H–Si(100)(2×1) with one Si–H bond per dimer atom, band of the C-H stretch of CH2 bonded to C and N (the lower in wavenumber of 2 such; one mode per cell) at the reacting site after the step Si-H* + Hf(NEtMe)4 → Si-NEtMe* + HfH(NEtMe)3, 1.2 nm² supercell / PBEsol (remark: the product may have lower forms) / harmonic wavenumber: 2854 cm-1
CNH2(ads) on C-precovered Rh(111) with an C areal density of 4.0 × 10^14 cm⁻², 1.01 nm² surface supercell / rev-vdW-DF2 (remark: this method missed its lab check on clean surfaces) / formation energy (against CH4(g), NH3(g) and H2(g)): 0.80 eV / change in adsorption energy from the clean surface (positive if weaker): 0.22 eV
amorphous Si2N2O with 1.7 NH2, 3.4 OH and 3.4 NH per nm², BCl3 adsorbed, 1.18 nm² cell, gas at 10 Pa / transition-state theory on ωB97M-V//r2SCAN+rVV10 (remark: not checked against measurements; includes a surface proton's move; one patch of a glass that a learned potential made; the slab has a lower form) / log10 of the equilibrium fractional coverage by the intact molecule, ignoring reactions (250 °C): -0.1
substitutional Sn at the Co site 0.2 Å below the Al/Co-terminated CoAl(110) surface, off-site relaxation of Sn / rev-vdW-DF2 (remark: this method missed its lab check on pure metals; metastable, as the impurity lies lower away from the site) / substitution energy (Sn taken from solid α-Sn, Co returned to ferromagnetic solid Co): 0.01 eV / segregation energy (from the like site 4.1 Å deep, negative if this site is favored): -3.97 eV
amorphous HfO2 with 6.7 OH per nm², reaction Ru(tmm)(CO)3 → Ru(tmm)(CO)2* + CO (Ru(tmm)(CO)3 = tricarbonyl(trimethylenemethane)ruthenium) at a full inhibitor layer of bis(dimethylamino)dimethylsilane (bound by SiMe2(NMe2)2 + H* → SiC4H12N* + C2H7N; 1.7 per nm²), less one molecule per cell,, 1.19 nm² cell, gas at 10 Pa / transition-state theory on optB88-vdW//r2SCAN+rVV10 (remark: not checked against measurements; a spectator ligand has slipped on or left its metal; one patch of a glass that a learned potential made; with estimated vibrations) / log10 of the net rate per site in s⁻¹, ignoring competing reactions (150 °C): -8.1 / log10 of the net rate per site in s⁻¹, ignoring competing reactions (250 °C): -6.5 / log10 of the net rate per site in s⁻¹, ignoring competing reactions (350 °C): -5.4
amorphous InGaZnO4 with a low mass density of 5.53 g cm⁻³, In atom (neighbours O at 2.10, 2.11, 2.14 and 2.15 Å; H at 1.86 Å; nearest metal Zn at 3.03 Å; 1.86 Å from the defect) at interstitial H (charge -1; as H on metal; nearest metals In at 1.9 Å, In at 2.3 Å, Ga at 3.2 Å, In at 3.2 Å and In at 3.3 Å) / HSE06 on r2SCAN geometries (remark: such values missed their lab check, which had only other elements; a learned potential made the glass; usually not the lowest form at this charge) / quadrupole coupling C_Q of ¹¹⁵In: -116 MHz / field-gradient asymmetry η: 0.47
monoclinic ZrO2 (#14), N on the O site (NO), three-coordinate oxygen site, charge state -1, defect density 1 × 10^20 cm^-3, without electron-phonon scattering / HSE06 (partly with r2SCAN force constants) + T-matrix and Boltzmann transport (remark: the same calculation in r2SCAN missed its lab check on dopants that give free carriers; the host's anharmonic force constants fit less well than usual) / mean phonon-defect scattering rate from the mass change alone (1.5 THz): 0.00024 ns⁻¹ / mean phonon-defect scattering rate from the mass change alone (2 THz): 0.00078 ns⁻¹ / mean phonon-defect scattering rate from the mass change alone (3 THz): 0.0043 ns⁻¹ / mean phonon-defect scattering rate from the mass change alone (4 THz): 0.040 ns⁻¹ / mean phonon-defect scattering rate from the mass change alone (6 THz): 0.43 ns⁻¹ / mean phonon-defect scattering rate from the mass change alone (8 THz): 2.8 ns⁻¹
reaction Mo((CH3)3CN)2(C2H5)Cl* → Mo((CH3)3CN)2(C2H4)Cl* + H* on Mo(110) / rev-vdW-DF2 / C-H distance in the transition state (breaking bond): 1.45 Å / magnitude of the transition state's imaginary frequency (rigid slab): 938 cm-1 / net Bader charge on the adsorbate in the transition state: -1.91 e / zero-point correction to the forward barrier: -0.20 eV
wurtzite GaN, Ba on the Ga site (BaGa), charge state -1, free-carrier scattering neglected, directionally averaged / HSE06 (partly with r2SCAN force constants) + T-matrix and Boltzmann transport (remark: the same calculation in r2SCAN missed its lab check on dopants that give free carriers; the defect's scattering is probably a little low; from a small supercell, whose images affect the defect strongly) / lattice thermal conductivity at 300 K (1e17 defects/cm³): 237 W/(m K) / lattice thermal conductivity at 300 K (1e18 defects/cm³): 224 W/(m K) / lattice thermal conductivity at 300 K (1e19 defects/cm³): 175 W/(m K) / lattice thermal conductivity at 300 K (1e20 defects/cm³): 82.5 W/(m K)
clean copper (111) surface, reaction RuCp2 → C10H9Ru* + H* (by C-H scission; RuCp2 = bis(cyclopentadienyl)ruthenium) at a full inhibitor layer of 3-hexyne (bound by hexyne → C6H9* + ½ H2; 2.7 per nm²), less one molecule per cell,, 1.48 nm² surface unit cell / r2SCAN+rVV10 (remark: an unconfirmed saddle; the inhibitors move aside, over an unknown barrier) / Bader charge of the reacting Cu atom at the transition state: 0.19 e / Bader charge of the reacting C atom at the transition state: -0.28 e / Bader charge of the reacting H atom at the transition state: -0.09 e
TS1 of Si(OSiH3)2(OH)-OSiH3 + H2O (Si–O scission, HF-assisted, aqueous, SiO2 cluster model), 3 further explicit waters, etchant at 1 mol/L, associative path; at this point: Si-O forms / ωB97M-V/SMD//B3LYP-D4 / Si-O Wiberg bond order (bond to the leaving group): 0.71 / intrinsic atomic orbital charge on the central Si: 1.90 e / intrinsic atomic orbital charge on the leaving O: -1.01 e / Si-O Wiberg bond order (forming bond): 0.20
Cu interstitial in a-GeSe, charge state q = -1, lowest-energy site per supercell, averaged over supercells / r²SCAN (remark: a learned potential made the glass) / Bader charge of Cu: 0.32 e / net spin moment: 0 μB
the gas-phase dissociative electron attachment e⁻ + SiCpH → SiH + Cp⁻ / B2GP-PLYP-D3(BJ)//ωB97X-D3(BJ) (remark: not checked against measurements) / thermochemical threshold energy at 0 K: 1.29 eV
monoclinic (P21/c) Hf0.5Zr0.5O2 with La on 3.12% and Y on 3.12% of cation sites and compensating vacancies on 1.56% of O sites, σ = 0, single SQS configuration, Hf15Zr15LaYO63 / r2SCAN+rVV10 / effective coordination number of Y: 6.8 / mean bond length of Y: 2.255 Å / effective coordination number of O: 3.4 / mean bond length of O: 2.139 Å
Si-C cleavage by OH⁻(aq) in Si(OH)3-CH2SiH3 (cluster model for SiC or SiCO), associative pathway, 3 additional explicit waters, etchant concentration 1 mol/L / LC-ωPBE-D3(BJ)/SMD//B3LYP-D4 (remark: this method missed its lab check; the change with temperature is unreliable) / log10 of the Eyring rate per bond in s⁻¹ (80 °C, 1 mol/L of etchant): -4.8
elementary reaction SiH4* → SiH3* + H* on the Si-terminated (111) surface of C54-phase TiSi2 at a preadsorbed Ti coverage of 17.6 nm⁻², 1.36 nm² surface supercell / harmonic transition-state theory on RPBE//rev-vdW-DF2 (remark: the program warned about an electronic state; the saddle is mainly another motion than the bond's breaking) / log10 of the reaction probability per collision from the gas (300 °C): -2.6
Li interstitial in a-Zn2SiO4, charge state q = +1, lowest-energy site per supercell, averaged over supercells / r²SCAN (remark: this method missed its lab check; a learned potential made the glass) / distance from Li to its nearest atom: 1.89 Å
sapphire (Al2O3), In on the Al site (InAl), neutral defects, 1 × 10²⁰ cm⁻³, directionally averaged / HSE06 (partly with r2SCAN force constants) + T-matrix and Boltzmann transport (remark: the same calculation in r2SCAN missed its lab check) / lattice thermal conductivity at 200 K: 45.0 W/(m K) / lattice thermal conductivity at 400 K: 20.8 W/(m K) / lattice thermal conductivity at 600 K: 14.2 W/(m K)
a-InGaZnO (In:Ga:Zn = 4:2:3), O atom (bonded to 2 Ga and 2 Zn at 1.83 to 2.42 Å), quenched structure 2, no defects / r²SCAN (remark: such values missed their lab check; a learned potential made the glass) / quadrupole coupling C_Q of ¹⁷O: 2.21 MHz / field-gradient asymmetry η: 0.67
α-AlF3 (11-20), vacancy left by removing a top Al atom (originally bonded to 5 F) and 3 F, surface unit cell of 1.39 nm² / HSE06-D3(BJ)//r2SCAN+rVV10 (remark: not checked against measurements) / change in energy once the other metal atoms can change sites: -0.85 eV
CuAl (C2/m), Al vacancy, cell with β = 125° / PBEsol (remark: the same calculation in r2SCAN missed its lab check on diffusion in compounds; its lowest form is Cu vacancy plus Cu on Al's site) / migration barrier (along a): 1.13 eV / activation energy of diffusion, formation plus migration (along a, stoichiometric crystal at 300 °C): 1.92 eV / migration barrier counted from the lowest metastable state on its path (along a): 0.90 eV / migration barrier (along b): 0.93 eV / activation energy of diffusion, formation plus migration (along b, stoichiometric crystal at 300 °C): 1.71 eV / migration barrier counted from the lowest metastable state on its path (along b): 0.69 eV
tetragonal (P42/nmc) HfO2 with Ca on 3.12% of the cation sites and compensating vacancies on 1.56% of the O sites, clamped to the polar phase's (111) plane at -3% biaxial strain, in its own lowest orientation, one quasi-random Hf31CaO63 cell / r2SCAN+rVV10 (remark: not checked against measurements; the tetragonal cell is distorted, and is tetragonal only on average) / shortest edge of the pseudocubic cell: 5.107 Å / middle edge of the pseudocubic cell: 5.110 Å / longest edge of the pseudocubic cell: 5.246 Å
clean ruthenium (0001) surface, reaction Hhfac → C5HF6O2* + H* (by C-H scission; Hhfac = hexafluoroacetylacetone (enol)), 1.01 nm² slab cell, gas phase at 10 Pa / transition-state theory on optB88-vdW//r2SCAN+rVV10 (remark: r2SCAN+rVV10 missed its lab check on sticking probabilities) / Arrhenius activation energy of the reaction from the adsorbed state (250 °C): 0.66 eV / log10 of the rate constant of the reaction from the adsorbed state in s⁻¹ (250 °C): 7.5 / log10 of the reverse rate constant in s⁻¹ (250 °C): 6.8 / log10 of the reaction probability per collision (250 °C): 0.0
amorphous Si3N4 with 4.3 NH2 and 4.3 NH per nm², (cyclopentadienyl)tris(dimethylamido)hafnium adsorbed on a full inhibitor layer of CF3COOH (bound by CF3COOH + NH2* → C2O2F3* + NH3; 3.4 per nm²), 1.16 nm² cell / transition-state theory on r2SCAN+rVV10 (remark: not checked against measurements; one patch of a glass that a learned potential made; the slab has a lower form; with estimated vibrations) / Arrhenius activation energy of molecular desorption (250 °C): 0.73 eV / log10 of the prefactor of molecular desorption in s⁻¹ (250 °C): 19.1 / log10 of the rate constant of molecular desorption in s⁻¹ (150 °C): 10.4 / log10 of the rate constant of molecular desorption in s⁻¹ (250 °C): 12.1